At the r2SCAN shifted to the HSE06 gap level, SrMg2Al2N4 in Cm, monoclinic shows a n∞ of 2.13, an electronic dielectric constant of 4.54, a RI at 589 nm of 2.20, a Δn (long-wavelength limit) of 0.061, a Δn(589 nm) of 0.076 and a νd of 23.
According to DFT (r2SCAN), CaTi2Ir2 in I4/mmm, tetragonal has a worst-axis ρ0λ of 17.4 ×10⁻¹⁶ Ω m².
At the r2SCAN+rVV10 shifted to the HSE06 gap level, TlAgThSe3 in Cmcm shows a n∞ of 2.81, an electronic dielectric constant of 7.91, a RI at 589 nm of 3.13, a Δn (long-wavelength limit) of 0.118, a Δn(589 nm) of 0.149 and a threshold energy for direct absorption of 1 per micrometer of 2.66 eV.
At the DFT (r2SCAN) level, Y6AsS5 in C2/m, monoclinic shows an interband imaginary permittivity ε″ at 3 eV of 1.5 and an interband imaginary permittivity ε″ at 5 eV of 4.6.